With r²SCAN+rVV10, we obtain for monoclinic Cs<sub>2</sub>AcScTe<sub>4</sub> (space group P2/m, monoclinic) a computed smallest direct band-gap energy E<sub>g</sub>,dir of 1.45 eV and a computed E<sub>g</sub> (with SOC) of 1.19 eV.
Calculations on cubic LaCu<sub>3</sub>Co<sub>4</sub>O<sub>12</sub> (space group Im-3, cubic) with HSE06 yield a computed smallest direct band-gap energy E<sub>g</sub>,dir of 2.15 eV and a computed E<sub>g</sub> (with SOC) of 2.11 eV.
Calculations on trigonal LiTlThCl<sub>6</sub> (space group P-31c, trigonal) with HSE06 yield a computed smallest direct band-gap energy E<sub>g</sub>,dir of 5.42 eV, a computed E<sub>g</sub> (with SOC) of 4.99 eV and a computed min. direct gap (incl. SOC) of 5.03 eV.
With r²SCAN+U, we obtain for NaVCl3 (space group C2/c) a computed smallest direct band-gap energy E<sub>g</sub>,dir of 3.31 eV.
With HSE06, we obtain for orthorhombic Rb<sub>2</sub>AgCaCl<sub>5</sub> (space group Cmc2<sub>1</sub>, orthorhombic) a computed smallest direct band-gap energy E<sub>g</sub>,dir of 4.62 eV and a computed E<sub>g</sub> (with SOC) of 4.57 eV.
Calculations on Rb3Pb2MnF9 (space group P-3m1) with r²SCAN+U yield a computed smallest direct band-gap energy E<sub>g</sub>,dir of 3.66 eV and a computed E<sub>g</sub> (with SOC) of 2.56 eV.
With GW (G0W0@r²SCAN), we obtain for monoclinic BaMn<sub>2</sub>O(PO<sub>4</sub>)<sub>2</sub> (space group C2, monoclinic) a computed smallest direct band-gap energy E<sub>g</sub>,dir of 3.80 eV, a computed E<sub>g</sub> (with SOC) of 3.71 eV, a magnitude of the valence-band-edge exchange splitting of 1.11 eV, a separation of the spin-resolved conduction band edges E<sub>c</sub>↑ and E<sub>c</sub>↓ of 1.11 eV, a Z(VBM) of 0.72 and a Z factor at the conduction band edge of 0.72.
With HSE06, we obtain for monoclinic CaYb(CN<sub>2</sub>)Br<sub>2</sub> (space group Cm, monoclinic) a computed smallest direct band-gap energy E<sub>g</sub>,dir of 3.14 eV, a computed E<sub>g</sub> (with SOC) of 2.47 eV and a computed min. direct gap (incl. SOC) of 2.51 eV.
With HSE06, we obtain for AgZn(SO4)2 (space group C2/m) a computed smallest direct band-gap energy E<sub>g</sub>,dir of 1.70 eV.
With HSE06, we obtain for orthorhombic LiTiF<sub>5</sub> (space group Immm, orthorhombic) a computed smallest direct band-gap energy E<sub>g</sub>,dir of 6.22 eV and a computed E<sub>g</sub> (with SOC) of 6.11 eV.
Calculations on rhombohedral PbSn<sub>2</sub>Br<sub>6</sub> (space group R-3m, rhombohedral) with HSE06 yield a computed smallest direct band-gap energy E<sub>g</sub>,dir of 2.88 eV, a computed E<sub>g</sub> (with SOC) of 2.47 eV and a computed min. direct gap (incl. SOC) of 2.63 eV.
With HSE06, we obtain for CuPtGaO4 (space group Imma) a computed smallest direct band-gap energy E<sub>g</sub>,dir of 1.63 eV, a computed E<sub>g</sub> (with SOC) of 1.43 eV and a computed min. direct gap (incl. SOC) of 1.65 eV.
Calculations on C28H32MnN10O8 (space group P-1) with HSE06 yield a computed smallest direct band-gap energy E<sub>g</sub>,dir of 3.70 eV.
With HSE06, we obtain for orthorhombic MgCl<sub>2</sub>·H<sub>2</sub>O (space group Pnma, orthorhombic) a computed smallest direct band-gap energy E<sub>g</sub>,dir of 7.07 eV and a computed E<sub>g</sub> (with SOC) of 7.04 eV.
Calculations on NaYAt4 (space group P2/m) with HSE06 yield a computed smallest direct band-gap energy E<sub>g</sub>,dir of 2.76 eV, a computed E<sub>g</sub> (with SOC) of 1.80 eV and a computed min. direct gap (incl. SOC) of 1.80 eV.
With HSE06, we obtain for NaY(CO3)F2 (space group Pnma) a computed smallest direct band-gap energy E<sub>g</sub>,dir of 7.53 eV and a computed E<sub>g</sub> (with SOC) of 7.34 eV.